Computed values

At the PBEsol ΔSCF on r2SCAN geometries level, the Sn(Hf)–S(O) pair in monoclinic HfO2 (charge +2, on the O site with 3 Hf at 2.04 to 2.14 Å, atom: Hf with 6 O at 2.02 to 2.27 Å and 1 S at 2.48 Å, 2.3 Å from the defect) (remark: such values missed their lab check, which had only other elements; the frozen core may make Hf's shifts 10 to 20% too large) shows a core-level Hf 4f binding-energy shift (relative to the perfect crystal) of 0.35 eV.
At the PBEsol ΔSCF on r2SCAN geometries level, C on O's site next to W on Hf's site in HfZrO4 in Pc (polar orthorhombic phase, Hf and Zr in alternate (001) planes, charge -2, on the O site with 2 Hf at 2.13 to 2.25 Å and 2 Zr at 2.13 to 2.26 Å, atom: Hf with 6 O at 2.08 to 2.21 Å and 1 C at 2.25 Å, 2.2 Å from the defect) (remark: such values missed their lab check, which had only other elements; the frozen core may make Hf's shifts 10 to 20% too large; less sure, as charge may have moved towards the hole) shows a core-level Hf 4f binding-energy shift (relative to the perfect crystal) of -0.90 eV.
According to HSE06 ΔSCF, a Hf atom (bonded to 5 O at 1.99 to 2.18 Å and 1 Zn at 3.06 Å; 2.0 Å from the defect's centre; at the interface) at an O vacancy (charge 0; 0.1 Å into the amorphous HfO2 from the interface) in a stack of bilayer of a-HfO2 on top of a-In3GaZn2O8 (remark: atoms' shifts narrowly missed their lab check; one small model of the interface; the frozen core made Hf's shifts 21% too large in test molecules) has a core-level Hf 4f binding-energy shift (relative to the same atom without the defect) of -0.27 eV.